Computed values

## gas-phase ligand-exchange TS for TiF4 + GeH4 → TiHF3 + GeH3F, singlet reaction channel
ωB97X-D3(BJ) results
length of the breaking Ti–F bond: 1.98 Å
MBO(Ti–F) for the breaking bond: 0.45
length of the breaking Ge–H bond: 1.84 Å
MBO(Ge–H) for the breaking bond: 0.36
forming Ti–H bond length: 1.77 Å
Mayer bond order of the forming Ti-H bond: 0.59